crystal; space group; case; theory; result
cubic CaYAuSn; F-43m; zirconium on the calcium site, x_Zr = 25%; rev-vdW-DF2; DOS within ~0.4 eV of EF 0.601 states/eV per atom
trigonal NaSr₂Ta₃O₉; P-3m1; -; PBEsol; DOS within ~0.4 eV of EF 0.190 states/eV per atom
monoclinic Pt₅Ag₇; Pm; neutral platinum vacancy (site 1 of 5), 36-site supercell; HSE06; DOS within ~0.4 eV of EF 0.327 states/eV per atom
tetragonal Ti₂Fe₂CoIrIn₂; P-4m2; -; LDA; DOS within ~0.4 eV of EF 0.535 states/eV per atom
rhombohedral CrNbCN; R3m; -; r2SCAN+rVV10; "DOS within ~0.4 eV of EF 0.205 states/eV per atom; spin polarisation near the Fermi level -61.32 %; maximum site-projected spin moment 2.237 μB"
Nb4Sn8S12Se11Cl; P3m1; -; MS-B86bl; DOS within ~0.4 eV of EF 0.211 states/eV per atom
hexagonal TiIrGe; P-62c; antimony on the germanium site, 1/12 substitution; HSE06; DOS within ~0.4 eV of EF 0.204 states/eV per atom
β-cobalt aluminide; -; lead on the cobalt site, 1/16 substitution; PBEsol; "DOS within ~0.4 eV of EF 0.539 states/eV per atom; spin polarisation near the Fermi level 13.46 %; total spin magnetic moment of the cell 3.731 μB; maximum site-projected spin moment 0.314 μB"